Computed values

formula & symmetry & system & method & distance between Na and its 4 nearest Ga neighbours [angstrom] & force constant k of the Na–Ga stretch (4 nearest Ga atoms) [eV/Å²] & distance between Na and its 6 nearest As neighbours [angstrom] & force constant k of the Na–As stretch (6 nearest As atoms) [eV/Å²] \\
\hline
zinc-blende GaAs & F-43m & interstitial Na, charge +1 & r2SCAN & 2.64 & 3.0 & 2.86 & 1.6 \\